First-principles data

Q: What does r2SCAN on HSE06 geometries give for the vacancy–Fe complex (V_N–Fe_Ga) in GaN (charge +2, spin 2, about Cs symmetry, nucleus: Ga with 3 N at 1.87 to 1.88 Å, 3.66 Å from the atom with the most spin)?
A: The ⁶⁹Ga quadrupole coupling constant is 99.9 MHz and the net spin within the atom's Voronoi cell is -0.047 electrons.

Q: What does DD-PBE0 on HSE06 geometries give for a vacancy on the Ga sublattice (V_Ga) in β-Ga2O3 (charge -2, spin 1/2, on the Ga site with 4 O at a mean 1.84 Å, about Cs symmetry, nucleus: Ga with 6 O at 1.92 to 2.05 Å, part of the defect, 3.64 Å from the atom with the most spin) (remark: the state is in doubt)?
A: The ⁶⁹Ga quadrupole coupling constant is 15.7 MHz and the net spin within the atom's Voronoi cell is 0.000 electrons.

Task: estimate the DD-PBE0 on HSE06 geometries result for a Re dopant on a Ga site (Re_Ga) in InGaZnO4 (space group P2/m, No. 10) (Ga and Zn ordered in rows, charge +3, spin 1/2, about Cs symmetry, nucleus: Ga with 4 O at 1.84 to 1.93 Å, 3.29 Å from the atom with the most spin).
Answer: ⁶⁹Ga quadrupole coupling constant 16.1 MHz and net spin within the atom's Voronoi cell 0.008 electrons